Computed values

With transition-state theory on rev-vdW-DF2//r2SCAN+rVV10, we obtain for the reaction O-H* + MoO2Cl2 → O-MoO2Cl* + HCl at a full inhibitor layer of butanethiol (bound by BuSH + OH* → C4H9S* + H2O; 3.8 per nm²), less one molecule per cell, on hydroxylated m-HfO2(-111) (2.3 terminal OH/nm², 2.3 bridging OH/nm²) (1.31 nm² periodic slab, gas held at 10 Pa) (remark: not checked against measurements; from a constrained structure, not a true saddle; with estimated vibrations) a Arrhenius activation energy of the reaction from the adsorbed state (400 °C) of 0.99 eV, a log10 of the rate constant of the reaction from the adsorbed state in s⁻¹ (400 °C) of 5.6 and a log10 of the reaction probability per collision (400 °C) of -2.5.